DFT results

When triclinic LaMg₂AsS₅ [P1̄] is calculated with r2SCAN+rVV10, the V/N is 20.8 Å³/atom.
When monoclinic indium tin antimonide InSn₃Sb [C2/m] is calculated with r2SCAN+rVV10, the V/N is 35.0 Å³/atom.
When orthorhombic SiCl₄ [Pbcn] is calculated with r²SCAN, the V/N is 31.0 Å³/atom.
When orthorhombic vanadium iron boride V₆Fe₃B [Cmcm] is calculated with r²SCAN, the V/N is 12.0 Å³/atom.
When triclinic RbInGeCl₆ [P1̄] is calculated with r²SCAN, the V/N is 29.4 Å³/atom.
We ran r²SCAN on monoclinic iron osmium oxide FeOsO₄ [P2/c] and found that its V/N is 11.9 Å³/atom.
We ran r²SCAN on cristobalite-type PON [I2₁2₁2₁] and found that its V/N is 12.4 Å³/atom.
When YI2 [I4/mmm] is calculated with r²SCAN, the V/N is 35.0 Å³/atom.